Calculated properties

BaCl2, (10-10) film, about 14 Å thick, with I for the outermost Cl by PBEsol → E_vac − E_VBM 6.4 eV
Ni3TiY4O12 (P-1) by PBE → density of states within about 0.4 eV of the Fermi energy 0.197 states/eV per atom, spin polarization ratio near the Fermi energy 13.52 %, largest atomic spin magnetic moment 1.368 μ_B, alloy formation enthalpy from the Pnma parent compounds YTiO3 and YNiO3 -80.61 meV per atom
Sb4SeTe5 (C2/m), sheet, 2 layers by HSEsol → calculated band gap Eg 0.6 eV
Zr2AlN (P63/mmc), (10-10) surface, 8.5 Å film by PBEsol → density of states within about 0.2 eV of the Fermi energy 0.708 states/eV per atom